monoclinic RuHBrCl6 (space group C2, no. 5) was studied in r²SCAN+rVV10, where its magnetic moment equals 0.00 μB/atom.
monoclinic Cs5Np2F12 (space group C2/m, no. 12) was studied in r2SCAN, where its magnetic moment equals 0.37 μB/atom.
Within r²SCAN+rVV10, orthorhombic Ba2FeAs2 (space group Ibam, no. 72) is found to have a magnetic moment of 0.00 μB/atom.
orthorhombic Sc3Hf (space group Pmm2, no. 25) was studied in r2SCAN, where its magnetic moment equals 0.00 μB/atom.
monoclinic Ni6Cu5In (space group P2/m, no. 10) was studied in r2SCAN, where its magnetic moment equals 0.00 μB/atom.
monoclinic TlHgRuCl6 (space group C2, no. 5) was studied in r²SCAN+rVV10, where its magnetic moment equals 0.11 μB/atom.
Within r2SCAN, tetragonal K4PtO4 (space group I4/m, no. 87) is found to have a magnetic moment of 0.22 μB/atom.
Within r²SCAN+U+rVV10, monoclinic CsTl2MnBr8 (space group P2/m, no. 10) is found to have a magnetic moment of 0.26 μB/atom.